SmPS4 [I41/acd], at 600 K by r²SCAN → lattice thermal conductivity 1.1 W/(m K), isotopically pure lattice thermal conductivity 1.1 W/(m K), lattice thermal conductivity in 100 nm grains 0.81 W/(m K), lattice thermal diffusivity 0.63 mm²/s, isochoric heat capacity 1.68 MJ/(m³ K), heat capacity weighted anharmonic linewidth percent of frequency 5.7
wurtzite-stannite Ag2ZnGeS4, at 300 K by r²SCAN → cubic forces at classical thermal displacements percent of harmonic 22, four phonon percent of heat carrying phonons scattering 24, tunnelling percent of conductivity 11
Pb6MoO6(BO3)2 [Cmcm] by r2SCAN+rVV10 → vibrational free energy (50 K) 65 meV/atom, vibrational free energy (100 K) 61 meV/atom, vibrational free energy (200 K) 43 meV/atom, vibrational free energy (298 K) 18 meV/atom, vibrational free energy (600 K) -96 meV/atom, vibrational free energy (1000 K) -300 meV/atom
r-BS [R-3m], electrons by HSE06+SOC → Seebeck coefficient at 600 K (doping 1e+18 per cm³) -721 μV/K, Seebeck coefficient at 600 K (doping 1e+19 per cm³) -523 μV/K, Seebeck coefficient at 600 K (doping 1e+20 per cm³) -326 μV/K, Seebeck coefficient at 600 K (doping 1e+21 per cm³) -138 μV/K
BiIn2GaS6 (bismuth indium gallium sulfide) [P21/m], electrons by r2SCAN+SOC → Seebeck coefficient at 600 K (doping 1e+18 per cm³) -604 μV/K, Seebeck coefficient at 600 K (doping 1e+19 per cm³) -407 μV/K, Seebeck coefficient at 600 K (doping 1e+20 per cm³) -216 μV/K, Seebeck coefficient at 600 K (doping 1e+21 per cm³) -80 μV/K
La2Rh2Ga intermetallic [Cmce] by r²SCAN → highest mode slope 3.5 cm-1/GPa, highest mode Gruneisen parameter 1.20, least Gruneisen parameter of modes from 50 cm-1 -0.7, bulk modulus 81 GPa
GaPSe4 [I-4] by r2SCAN+rVV10 → rms displacement along one axis at 0 K (Ga) 0.045 Å, rms displacement along one axis at 0 K (P) 0.047 Å, rms displacement along one axis at 0 K (Se) 0.047 Å
Heusler YPd2Sb by r²SCAN → highest mode slope 2.9 cm-1/GPa, highest mode Gruneisen parameter 2.10, least Gruneisen parameter of modes from 50 cm-1 2.1, bulk modulus 115 GPa
SrBi2Ta2O9 (strontium bismuth tantalum oxide) [Aea2] by r²SCAN → refractive indices for light polarised (along a) 2.265, refractive indices for light polarised (along b) 2.240, refractive indices for light polarised (along c) 2.274 [observed: SrBi2Ta2O9 (Cmc21): refractive index 2.25 (film, at 1064 nm)]
Ag2BeGeS4 [I-4], electrons by r2SCAN+SOC → Seebeck coefficient at 300 K (doping 1e+18 per cm³) -314 μV/K, Seebeck coefficient at 300 K (doping 1e+19 per cm³) -139 μV/K, Seebeck coefficient at 300 K (doping 1e+20 per cm³) -74 μV/K, Seebeck coefficient at 300 K (doping 1e+21 per cm³) -31 μV/K
CdZn3O4 (cadmium zinc oxide) [Pmn21] by r2SCAN+SOC (remark: The undoped crystal's own electrons and holes change the coefficient by 10 μV/K or more up to 10¹⁹ per cm³ at 900 K, and the second set's often at heavier doping and lower temperature too. Those values, of which some even have their sign reversed, hang on the gap, and on giving electrons and holes the same relaxation time. r2SCAN usually makes a gap too narrow. HSE06 gives these bands a gap of 1.98 eV) → undoped Seebeck coefficient (a, 600 K) -532 μV/K, undoped Seebeck coefficient (a, 900 K) -351 μV/K, undoped Seebeck coefficient (b, 600 K) -532 μV/K, undoped Seebeck coefficient (b, 900 K) -349 μV/K, undoped Seebeck coefficient (c, 600 K) -564 μV/K, undoped Seebeck coefficient (c, 900 K) -366 μV/K
YbZn2As2 [P-3m1], electrons by r2SCAN+SOC (remark: The undoped crystal's own electrons and holes change the coefficient by 10 μV/K or more up to 10²⁰ per cm³ at 300 K, up to 10²¹ at 600 K and up to 10²¹ at 900 K, and the second set's often at heavier doping and lower temperature too. Those values hang on the overlap, and on giving electrons and holes the same relaxation time. r2SCAN can close a real gap. HSE06 gives these bands a gap of 0.55 eV) → Seebeck coefficient at 600 K (doping 1e+18 per cm³) -73 μV/K, Seebeck coefficient at 600 K (doping 1e+19 per cm³) -73 μV/K, Seebeck coefficient at 600 K (doping 1e+20 per cm³) -72 μV/K, Seebeck coefficient at 600 K (doping 1e+21 per cm³) -61 μV/K
HgBeTe2 (mercury beryllium telluride) [I-42d], holes by r2SCAN+SOC → Seebeck coefficient at 900 K (doping 1e+18 per cm³) 600 μV/K, Seebeck coefficient at 900 K (doping 1e+19 per cm³) 408 μV/K, Seebeck coefficient at 900 K (doping 1e+20 per cm³) 220 μV/K, Seebeck coefficient at 900 K (doping 1e+21 per cm³) 86 μV/K
thenardite-type Cd2SiO4, electrons by HSE06+SOC → Seebeck coefficient at 900 K (doping 1e+18 per cm³) -494 μV/K, Seebeck coefficient at 900 K (doping 1e+19 per cm³) -298 μV/K, Seebeck coefficient at 900 K (doping 1e+20 per cm³) -125 μV/K
Al8SbAs7 [F-43m], at 300 K by r²SCAN → cubic forces at classical thermal displacements percent of harmonic 16, four phonon percent of heat carrying phonons scattering 13
Sr5Mo2N7 (strontium molybdenum nitride) [P-1] by r²SCAN → electronic permittivity 5.32, ionic permittivity 9.05, refractive index 2.31, birefringence 0.123, reflectance below the gap 0.156, electronic polarisability 35.2 Å³ per formula unit